Calculated properties

[BEEF-vdW on rescaled rev-vdW-DF2 geometries] Mg_Ni in NiSi(111) (Ni/Si-terminated, site depth 1.7 Å), indexed with b < a < c, Mg off-site after relaxation (remark: the same calculation in rev-vdW-DF2 missed its lab check on pure metals; a host atom moved far off its site; metastable, as a structure with a displaced host atom lies lower): substitution energy (Mg taken from solid Mg, Ni returned to ferromagnetic solid Ni) = 1.69 eV, segregation energy (from the like site 4.0 Å deep, negative if this site is favored) = -0.72 eV
[rev-vdW-DF2] substitutional Sb at a lattice site 4.0 Å below the stepped Mo(321) surface (remark: this method missed its lab check on pure metals): substitution energy (Sb taken from gaseous SbH3 minus 3/2 H2, Mo returned to solid Mo) = -0.58 eV
[rev-vdW-DF2] Ta in place of one Co atom 0.9 Å below the Co/Si-terminated CoSi(100) surface (remark: this method missed its lab check on pure metals; the clean slab may be magnetic): substitution energy (Ta taken from solid Ta, Co returned to ferromagnetic solid Co) = 0.94 eV
[r2SCAN+rVV10 on rescaled rev-vdW-DF2 geometries] Ti in place of one Si atom 2.5 Å below the Si-terminated tetragonal WSi2(112) surface (remark: the same calculation in rev-vdW-DF2 missed its lab check on pure metals): substitution energy (Ti taken from solid Ti, Si returned to solid Si) = 0.13 eV, segregation energy (from the like site 4.4 Å deep, negative if this site is favored) = -0.45 eV
[rev-vdW-DF2] substitutional B at a lattice site 2.2 Å below the stepped Ir(211) surface, optimized geometry has B off its nominal site (remark: this method missed its lab check on pure metals; metastable, as the impurity lies over 1 eV lower away from the site): substitution energy (B taken from gaseous BH3 minus 3/2 H2, Ir returned to solid Ir) = -0.07 eV, segregation energy (from the like site 4.6 Å deep, negative if this site is favored) = -0.71 eV
[rev-vdW-DF2] Pd(111) slab with a single Ga-for-Pd substitution at 2.3 Å depth (remark: this method missed its lab check on pure metals): substitution energy (Ga taken from gaseous GaH3 minus 3/2 H2, Pd returned to solid Pd) = -3.67 eV, segregation energy (from the like site 4.5 Å deep, negative if this site is favored) = -0.10 eV
[RPBE on rescaled rev-vdW-DF2 geometries] single Mo-for-Rh substitution 0.2 Å under the mixed Al–Rh termination of RhAl(110) (remark: the same calculation in rev-vdW-DF2 missed its lab check on pure metals): substitution energy (Mo taken from solid Mo, Rh returned to solid Rh) = 2.75 eV, segregation energy (from the like site 4.3 Å deep, negative if this site is favored) = 0.17 eV
[RPBE on rescaled rev-vdW-DF2 geometries] substitutional In at a lattice site 2.2 Å below the stepped Rh(211) surface (remark: the same calculation in rev-vdW-DF2 missed its lab check on pure metals): substitution energy (In taken from gaseous InH3 minus 3/2 H2, Rh returned to solid Rh) = -2.11 eV, segregation energy (from the like site 4.5 Å deep, negative if this site is favored) = -0.36 eV
[r2SCAN+rVV10 on rescaled rev-vdW-DF2 geometries] Br in place of one Si atom 2.5 Å below the Si-terminated tetragonal MoSi2(112) surface (remark: the same calculation in rev-vdW-DF2 missed its lab check on pure metals): substitution energy (Br taken from gaseous HBr minus ½ H2, Si returned to solid Si) = 3.97 eV, segregation energy (from the like site 4.4 Å deep, negative if this site is favored) = -0.09 eV
[BEEF-vdW on rescaled rev-vdW-DF2 geometries] one arsenic atom incorporated on the titanium sublattice of C54-type TiSi2 at 1.8 Å below the silicon-terminated (111) face, unit cell with a < b < c, As leaves the site during geometry optimization (remark: the same calculation in rev-vdW-DF2 missed its lab check on pure metals; the clean surface is partly reconstructed; metastable, as the impurity lies lower away from the site): substitution energy (As taken from gaseous AsH3 minus 3/2 H2, Ti returned to solid Ti) = 2.34 eV, segregation energy (from the like site 4.7 Å deep, negative if this site is favored) = -1.36 eV
[rev-vdW-DF2] Sn in place of one W atom 3.1 Å below the W(100) surface (remark: this method missed its lab check on pure metals): substitution energy (Sn taken from solid α-Sn, W returned to solid W) = 1.71 eV, segregation energy (from the like site 4.6 Å deep, negative if this site is favored) = -0.44 eV
[RPBE on rescaled rev-vdW-DF2 geometries] one iodine atom incorporated in gamma-phase TiAl at the aluminum lattice site 5.5 Å below the (110) surface terminated by aluminum, Miller indices refer to the four-atom cell (remark: the same calculation in rev-vdW-DF2 missed its lab check on pure metals): substitution energy (I taken from gaseous HI minus ½ H2, Al returned to solid Al) = 2.98 eV